First-principles data

gaseous PbMe, name: methyllead by PBE0-D3(BJ)//ωB97X-D3(BJ) (remark: not checked against measurements) -> vertical ionisation energy (VIE) 6.78 eV, IP_ad 6.77 eV, vertical electron affinity 0.64 eV, EA (adiabatic) 0.68 eV, first VDE of the corresponding monoanion 0.70 eV
amorphous hydrogenated carbon (a-C:H) containing 36 at.% hydrogen (C$_{96}$H$_{54}$ model), one HCl molecule, energetically preferred site in one glass model, centered 2.35 Å from the nearest atom of the unperturbed network, closest approach H–H at 2.25 Å, guest at rest by r2SCAN+rVV10 (remark: the glass is a bond-switching model; for the intact gas, which may also react with the glass) -> harmonic wavenumber ν̃ of the highest-frequency guest mode in a rigid glass matrix 2400 1/cm, 2nd highest harmonic frequency from the guest-only partial Hessian 600 1/cm, 3rd highest harmonic frequency of the guest (host atoms fixed) 430 1/cm, ω$_{harm}$ of the guest (4th highest mode, fixed host) 170 1/cm, ω$_{harm}$ of the guest (5th highest mode, fixed host) 130 1/cm, ω$_{harm}$ of the guest (6th highest mode, fixed host) 70 1/cm
bare TiN(100) surface, reaction [C4H3S]* + Ru(tmm)(CO)3 → [C4H3S]Ru(tmm)(CO)2* + CO (Ru(tmm)(CO)3 = tricarbonyl(trimethylenemethane)ruthenium) at a full inhibitor layer of thiophene (bound by thiophene → C4H3S* + ½ H2; 3.9 per nm²), less one molecule per cell,, in-plane cell area 1.78 nm², pressure of the gas 10 Pa by transition-state theory on optB88-vdW//r2SCAN+rVV10 (remark: not checked against measurements; an unconfirmed saddle; with estimated vibrations) -> k$_{B}$ T² d ln k/dT for the reaction from the adsorbed state at 250 °C 2.06 eV, log10 of the rate constant from the adsorbed state in s⁻¹ at 250 °C -6.7, log10 of the reaction probability at 250 °C -11.8
single Cu atom adsorbed on a pseudomorphic Ir bilayer on Rh(111) by transition-state theory on RPBE with PBEsol's prefactor (remark: not checked against measurements; the added element's arrangement is assumed) -> surface-diffusion hop rate per path, lowest-barrier direction, 25 °C 1.4e+10 s⁻¹, surface-diffusion hop rate per path, lowest-barrier direction, 100 °C 3.9e+10 s⁻¹
wurtzite AlN (space group P63mc), interstitial H, charge 0, spin 1/2, about C3v symmetry, nucleus: Al with 4 N at 1.88 to 1.90 Å, 3.96 Å from the atom with the most spin, mean of 3 alike by PBEsol on HSE06 geometries (remark: this charge is never the stable one) -> ²⁷Al quadrupolar coupling constant 1.73 MHz, Voronoi spin population of the atom 0.013 electrons
bond-breaking step that turns adsorbed Al(CH$_{3}$)$_{2}$Cl$_{2}$ into adsorbed Al(CH$_{3}$)$_{2}$Cl plus chlorine adatom on Al/Sc-terminated Al$_{3}$Sc(111) by harmonic transition-state theory on rev-vdW-DF2 (remark: this method missed its lab check on barriers) -> decadic logarithm of the forward rate coefficient in s⁻¹ at 200 °C 11.4, decadic logarithm of the forward rate coefficient in s⁻¹ at 300 °C 11.6, decadic logarithm of the forward rate coefficient in s⁻¹ at 400 °C 11.7, log10 of the reverse reaction rate per site in s⁻¹ at unit coverages and 300 °C 8.6
Al (space group Fm-3m), (111) cleavage with P replacing Al atoms at the fracture plane, phosphorus sheet concentration 3.63/nm², equivalent to 1 in every 4 primitive planar cells, neutral supercell, split at an interlayer distance of 2.30 Å by RPBE on rescaled r2SCAN geometries (remark: the same calculation in r2SCAN missed its lab check) -> segregation energy per P atom from the bulk to the relaxed fracture surface (negative for an embrittler) -0.84 eV, relative shift of the relaxed separation work from the pure-crystal value -31.2 %
gas-phase reaction HfCpCl3 + cyclo[NHSiH2NHSiH2] → Hf(cyclo[NSiH2NHSiH2])Cl3 + CpH, second reactant: a molecular model of a silazane ring of two Si; surface modeled: silicon nitride by ωB97M-V//ωB97X-D3(BJ) (remark: not checked against measurements; a structure keeps a stray imaginary mode) -> activation enthalpy ΔH‡ at 298 K for the singlet pathway from isolated reactants 111.7 kJ mol⁻¹
wurtzite GaN with Lu on 33.3% of the cation sites, stress-free, one quasi-random Ga32Lu16N48 cell by r2SCAN+rVV10 -> (Z*$_{11}$ + Z*$_{22}$)/2 of Ga, mean, with axis 3 along c 2.72 e, mean Z*$_{zz}$ of Ga (z ∥ c) 2.80 e, (Z*$_{11}$ + Z*$_{22}$)/2 of Lu, mean, with axis 3 along c 2.84 e, mean Z*$_{zz}$ of Lu (z ∥ c) 3.18 e, (Z*$_{11}$ + Z*$_{22}$)/2 of N, mean, with axis 3 along c -2.76 e, mean Z*$_{zz}$ of N (z ∥ c) -2.93 e
splitting of adsorbed CO into carbon and oxygen adatoms on the (0001) surface of ruthenium precovered with 5.9 CO per square nanometer, slab cell with a surface area of 1.02 nm² by optB88-vdW//rev-vdW-DF2 (remark: the same calculation in rev-vdW-DF2 missed its lab check on clean surfaces' barriers) -> intrinsic activation energy of the surface step, from the adsorbed reactant 2.13 eV, transition-state energy relative to the separately adsorbed products 2.12 eV, ΔΔE_TS (covered − clean, each vs. gas phase) 0.12 eV
a-InGaZnO (In:Ga:Zn = 2:3:1), O atom (bonded to 1 In, 2 Ga and 1 Zn; 3.72 Å from the defect) at interstitial H (charge -1; as H on metal; nearest metals Ga at 1.5 Å, Ga at 1.9 Å, Ga at 3.1 Å, Ga at 3.6 Å and In at 3.8 Å) by r²SCAN (remark: such values missed their lab check; a learned potential made the glass; usually not the lowest form at this charge; includes a lasting rearrangement of the glass) -> ¹⁷O C_Q 3.35 MHz, electric-field-gradient (EFG) asymmetry η 0.72
wurtzite InN (space group P63mc), interstitial Na by r2SCAN with HSE06 band edges + a hydrogenic model with r2SCAN's band mass (remark: an unsure finite-size correction; a lower state may be missing; this method missed its lab check) -> donor level (+/0) above E$_{v}$ 0.67 eV, donor level (+/0) below E$_{c}$ 0.01 eV
bare monoclinic ZrO$_{2}$(-111) substrate, ordered monolayer of the carboxylic acid C19H38O2 (R-COOH → RCOO* + H*, R = octadecyl, H* on a surface anion), Γ = 4.51 molecules nm⁻², 2/cell by rev-vdW-DF2 (remark: not checked against measurements) -> reaction energy per molecule relative to the uncoated surface and gas-phase molecules (negative = favorable) -3.35 eV, SAM formation energy per area vs the unfunctionalized surface and gas-phase precursor (favorable when negative) -15.1 eV/nm²
rutile TiO2 with 1 Mg for Ti and 1 O vacancy in 8 formula units, lowest arrangement found, (101) film clamped to the lattice of RuO2, space group P1, the ideal rutile cell's axes, single domain at 0 K and fixed strain by r2SCAN+rVV10 with PBEsol's Born charges and ε∞ (remark: this method missed its lab check; for one orientation of the dopants; undoped rutile TiO2 comes out much too soft) -> large-signal out-of-plane permittivity over ±1 MV/cm 76.2, out-of-plane induced polarization at 1 MV/cm (stiffer sense) 6.62 μC/cm², dielectric energy storage density under 1 MV/cm perpendicular to the film for the stiffer field sign 3.27 J/cm³
O-site H (H_O) in a low-density amorphous InGaZnO$_{4}$ model (5.24 g/cm³) by HSE06 (relaxed in HSE06) (remark: a learned potential made the glass; not checked against measurements; the RPA puts such levels lower in energy; some of its traps are shallow in r2SCAN, and may ionise in a larger cell) -> transition energy E(+1/-1), standard deviation over sites 0.24 eV, site-to-site standard deviation of the +1/-1 thermodynamic transition level, allowing any energy-lowering hop in each charge state 0.24 eV
bond cleavage in CH$_{2}$CH* yielding C$_{2}$H$_{2}$* + H* on ε-TaN(10-11) terminated by N atoms by optB88-vdW//rev-vdW-DF2 (remark: not checked against measurements) -> reaction energy relative to isolated adsorbed species, without coadsorbate interactions -0.94 eV
a-InGaZnO (In:Ga:Zn = 1:3:2), O atom (bonded to 2 Ga and 1 Zn; 3.31 Å from the defect) at an O vacancy holding one H (charge -1; as H on metal; the missing O was bonded to 1 In, 1 Ga and 2 Zn; nearest metals Ga at 1.5 Å, Zn at 1.9 Å, Zn at 2.6 Å, In at 2.7 Å and Ga at 3.6 Å) by r²SCAN (remark: such values missed their lab check; a learned potential made the glass; it may ionize in a larger cell; metals trap two of the electrons, and in HSE06 such forms are almost never as stable as charge +1) -> ¹⁷O C_Q 3.36 MHz, electric-field-gradient (EFG) asymmetry η 0.89
lutetium and niobium co-doped tetragonal-phase HfO$_{2}$ (P42/nmc), at 6.25% and 6.25% of cation sites, respectively, zero external stress, random alloy modelled by one Hf$_{28}$Lu$_{2}$Nb$_{2}$O$_{64}$ SQS by GGA-PBEsol (remark: not checked against measurements) -> shortest pseudocubic lattice parameter 5.060 Å, intermediate pseudo-cubic cell parameter 5.070 Å, longest pseudocubic axis 5.173 Å
Si-Br bond cleavage in Si(SiH$_{3}$)$_{3}$-Br (cluster model of halogen-etched Si) by aqueous OH⁻, 3 additional explicit water molecules, 1 M etchant, direct pathway without adduct formation by DLPNO-CCSD(T)/CBS//B3LYP-D4 plus ωB97M-V/SMD solvation (remark: this method missed its lab check; no saddle was found, so a constrained structure stands in for it; in ωB97M-V/SMD it lies below a neighboring minimum, so is no barrier from that side) -> ΔG$_{TS}$ vs. isolated reactants (Si–O formation + Si–Br scission + H transfer, T = 25 °C) 35.5 kJ mol⁻¹
a Si dangling bond (backed by one Ge, one O and one Si) near the interface of HfO2/SiO2 on Si0.5Ge0.5(001) strained to Si, 0.4 Å into the Si0.5Ge0.5 from interface 4, the lower (001) face of Si0.5Ge0.5 against SiO2, total charge 0, reaction: Si-H → bare Si + H in a nearby bond by r²SCAN (remark: one path at one site in one model; the bonds that change differ from those named; the same calculation in HSE06 missed its lab check) -> activation energy of the forward reaction 2.75 eV, reverse activation energy 1.04 eV, reaction energy (negative = exothermic) 1.72 eV
non-crystalline HfO$_{2}$ with 6.7 surface OH groups per square nanometer, tetrakis(dimethylamido)hafnium adsorbed on a full inhibitor layer of trimethoxy(propyl)silane (bound by Si(nPr)(OMe)3 + H* → SiC5H13O2* + CH4O; 2.5 per nm²), in-plane cell area 1.19 nm² by r2SCAN+rVV10 (remark: not checked against measurements; one patch of a glass that a learned potential made) -> energy of molecular adsorption, with negative values meaning bound -0.69 eV
Si_Al at the metastable Σ5 (310)[001] STGB in θ-CuAl$_{2}$, 0.91 nm² per solute atom by r²SCAN (remark: not checked against measurements) -> min E$_{seg}$ vs. substitutional solute in bulk CuAl$_{2}$ (E$_{seg}$ < 0: segregation favored) -0.44 eV
Pbcn SnO$_{2}$ (110) slab model (α-PbO$_{2}$ prototype, 6 cation layers, no substrate), 4.7 x 5.7 x 5.2 Å reference cell for hkl, uncovered surfaces by r2SCAN+rVV10 (remark: not checked against measurements; the k-mesh can miss a band edge) -> electron affinity measured from the bulk E$_{C}$ to the mean of the two surface vacuum levels 5.81 eV
non-crystalline Al$_{2}$O$_{3}$ with 7.2 surface OH groups per square nanometer, tricarbonyl(cycloheptatriene)molybdenum adsorbed on a full inhibitor layer of ethanol (bound by EtOH + OH* → C2H5O* + H2O; 5.4 per nm²), in-plane cell area 1.11 nm², pressure of the gas 10 Pa by transition-state theory on optB88-vdW//r2SCAN+rVV10 (remark: not checked against measurements; one patch of a glass that a learned potential made; the slab has a lower form; with estimated vibrations) -> lg θ$_{eq}$ for molecular adsorption at 250 °C, with no reactions considered -6.6